First-principles data

Within r2SCAN meta-GGA, the (11-20) facet of rh-indium oxide is found to have a surface energy of 1.52 J/m².
Within Meep, on r2SCAN+U with the gap of HSE06, GdMnO3 (Pnma) is found to have a wire-grid extinction ratio at 193 nm of 27.9 dB and a wire-grid transmittance at 193 nm of 26 %.
Sr3Sc(BO3)3 (R-3) was studied in Boltzmann equation in r2SCAN, where its share of the lattice thermal conductivity that is tunnelling between modes at 300 K by the Boltzmann equation in r2SCAN equals 22.70 %, its ratio of the best direction's lattice thermal conductivity to the worst's at 300 K by the Boltzmann equation in r2SCAN equals 1.31, its lattice thermal conductivity in its worst direction at 300 K by the Boltzmann equation in r2SCAN equals 1.78 W/(m K), its mean width of the phonons, as a share of their frequency, at 300 K by the Boltzmann equation in r2SCAN equals 2.58 % and its mean lattice thermal conductivity in r2SCAN at 300 K equals 1.97 W/(m K).
Y3Sb2Te (I4/mmm) was studied in Ziman's formula (on r2SCAN's electron-phonon coupling, with PBEsol's spin-orbit correction), where its rise of the phonon-limited resistivity with temperature at 300 K in r2SCAN, with any correction for spin-orbit coupling equals 0.353 % per K.
Nb2AlC MAX phase (P6_3/mmc) was studied in r2SCAN meta-GGA, where its width of the hyperbolic range of photon energy equals 0.00 eV, its chroma C* equals 6, its lightness L* equals 71.8, its redness a* equals 6, its yellowness b* equals -2 and its least plasma energy over polarisations equals 2.41 eV.
Within r2SCAN+rVV10, ordered InSb0.75P0.25 (Pmm2) is found to have a density of 5.52 g/cm³, an energy above competing phases of 25 meV/atom and a cohesive energy of 3.03 eV/atom.
Within r2SCAN meta-GGA, the (021) surface of La4CoNi (P21/m) (no spin) is found to have a work function of 2.47 eV.
Within strained cells' levels (r2SCAN, without spin-orbit coupling), lead metastannate (R-3) is found to have a holes' deformation potential of 1.4 eV.
ZrRh (Pnma) was studied in r2SCAN meta-GGA, where its bulk modulus equals 167 GPa.
thortveitite-type indium disilicate was studied in r2SCAN meta-GGA, where its shear modulus equals 69 GPa and its Young's modulus equals 182 GPa.
Within HSE06 hybrid DFT, Bi4In2S9 (P-3c1) is found to have a calculated band gap of 1.26 eV.
Within r2SCAN meta-GGA, the (31-1) facet of HfZr4O (C2/c) is found to have a surface energy of 2.01 J/m².
Within r2SCANh, AgScSe2 (P212121) is found to have a calculated least direct gap of 1.70 eV, a calculated band gap with spin-orbit coupling of 1.69 eV, a density of 5.78 g/cm³ and an energy above competing phases of 18 meV/atom. In experiments on it, the density is 5.33 g/cm³ (orthorhombic, AgErSe2 type, X-ray density).
Within r2SCAN meta-GGA, Fe8Co2Si (C2/m) is found to have a bulk modulus of 190 GPa.
Within r2SCAN with the gap of HSE06, with independent particles, calcium orthostannate (Pbam) is found to have a film's extinction coefficient k at 193 nm of 0.25 and a film's refractive index n at 193 nm of 2.24.
Y3BiSe2 (P-3m1) was studied in r2SCAN meta-GGA, where its formation energy equals -1.69 eV per atom.
Ag2AlBS4 (I-4) was studied in HSE06 hybrid DFT, where its lattice thermal conductivity in its best direction at 300 K by the Boltzmann equation in HSE06 equals 1.47 W/(m K).
Within DFT (PBEsol), Sc3SnN2 (P6_3/mmc) is found to have a resistivity at 300 K of a square wire 8 nm wide of 22.6 μΩ cm.
The (113) surface of MgCdTe2 (P-4m2) was studied in r2SCAN+rVV10, where its surface energy equals 0.56 J/m².
GeSb3Se6 (R3) was studied in rev-vdW-DF2, where its formation energy equals -0.13 eV per atom.
Ca2Ti3O8 (C2/m) (temperature: 300) was studied in Boltzmann equation in the hybrid HSE06, where its mean lattice thermal conductivity at 300 K by the Boltzmann equation in HSE06 equals 3.26 W/(m K), its lattice thermal conductivity in its worst direction at 300 K by the Boltzmann equation in HSE06 equals 2.91 W/(m K), its ratio of the best direction's lattice thermal conductivity to the worst's at 300 K by the Boltzmann equation in HSE06 equals 1.25, its mean width of the phonons, as a share of their frequency, at 300 K by the Boltzmann equation in HSE06 equals 6.85 % and its share of the lattice thermal conductivity that is tunnelling between modes at 300 K by the Boltzmann equation in HSE06 equals 24.34 %.
chalcopyrite magnesium silicon arsenide (I-42d) was studied in r2SCAN meta-GGA, where its density equals 3.59 g/cm³, its energy above competing phases equals -21 meV/atom and its cohesive energy equals 3.45 eV/atom.
Within r2SCAN meta-GGA, CuZn2GaTe4 (I-42m) is found to have a calculated Kane energy of the transition across the least direct gap of 3.33 eV.
Within Boltzmann equation in r2SCAN, ordered Mg0.4Zn0.6Se (C2) (temperature: 300, grain: 20) is found to have a mean lattice thermal conductivity at 300 K by the Boltzmann equation in r2SCAN of 12.22 W/(m K), a lattice thermal conductivity in its worst direction at 300 K by the Boltzmann equation in r2SCAN of 11.37 W/(m K), a ratio of the best direction's lattice thermal conductivity to the worst's at 300 K by the Boltzmann equation in r2SCAN of 1.19, a mean width of the phonons, as a share of their frequency, at 300 K by the Boltzmann equation in r2SCAN of 0.83 %, a share of the lattice thermal conductivity that is tunnelling between modes at 300 K by the Boltzmann equation in r2SCAN of 0.96 % and a mean lattice thermal conductivity in r2SCAN at 300 K in grains of 20 nm of 2.57 W/(m K).
gallium antimonide was studied in Meep, on r2SCAN+rVV10 with the gap of HSE06, where its wire-grid extinction ratio at 365 nm equals 36.4 dB and its wire-grid transmittance at 365 nm equals 60 %.
Within r2SCAN+rVV10, HfNi5 (F-43m) is found to have a shear modulus of 104 GPa and a Young's modulus of 269 GPa.
The (210) facet of HfNbAs (Pnma) was studied in r2SCAN meta-GGA, where its work function equals 3.96 eV.
SrPd3Zn2 (P6/mmm) was studied in r2SCAN meta-GGA, where its density equals 8.11 g/cm³, its energy above competing phases equals -36 meV/atom and its states at Fermi level equals 0.27 per eV per atom.
CaHf(BO3)2 (R-3) was studied in r2SCAN meta-GGA, where its lattice thermal conductivity along a at 300 K by the Boltzmann equation in r2SCAN equals 7.77 W/(m K), its lattice thermal conductivity along b at 300 K by the Boltzmann equation in r2SCAN equals 7.77 W/(m K), its lattice thermal conductivity along c at 300 K by the Boltzmann equation in r2SCAN equals 4.70 W/(m K), its free path beyond which half of the heat is carried at 300 K by the Boltzmann equation in r2SCAN equals 41.8 nm, its mean lattice thermal conductivity with one isotope of each element at 300 K by the Boltzmann equation in r2SCAN equals 6.87 W/(m K) and its share of the heat-carrying phonons' scattering that is by four-phonon collisions at 300 K by the Boltzmann equation in r2SCAN equals 4.1 %.
The (10-12) surface of YRh3 (P63/mmc) was studied in r2SCAN meta-GGA, where its surface energy equals 2.04 J/m².
ZnSnO2 (C2/m) was studied in r2SCAN meta-GGA, where its volume equals 15.3 Å³ per atom.
CsCl-type ScAg was studied in r2SCAN meta-GGA, where its phonon-limited resistivity at 300 K along the best direction in r2SCAN equals 20.42 μΩ cm.